Simulation summary

Compound & Space group & Functional & Lightness (L*) & CIE a* & CIELAB b* & C* \\
\hline
K6Hg2O & Fm-3m, #225 & r2SCAN & 78 & -5 & 56 & 56 \\
LaTiAs & P4/nmm, #129 & r2SCAN & 71 & 1 & 9 & 9 \\
ScHf2Pd3 & P4/mmm & r2SCAN & 76 & 1 & 34 & 35 \\
TiTaFeRu & P4mm, #99 & r2SCAN & 79 & 1 & 2 & 2 \\